First-principles data

* LaAg(SO4)2 in P-1: DFT-r2SCAN average Bader charge of Ag 0.81 e, average Bader charge of La 2.35 e, average Bader charge of S 4.07 e, average Bader charge of O -1.41 e
* Nb6Mo5Si in Immm: DFT-r2SCAN ρλ figure of merit along the worst transport axis 15.5 ×10⁻¹⁶ Ω m²
* MnFe7 in Im-3m: DFT-r2SCAN ω_p 5.71 eV, root mean square (RMS) electron velocity on the Fermi surface 5.11 ×10⁵ m/s, product of resistivity and mean free path 9.38 ×10⁻¹⁶ Ω m², spin polarization of the current 48 %
* Ca5Ir2Zn5 in C2/m: DFT-r2SCAN density of electronic states at ε_F 0.46 per eV per atom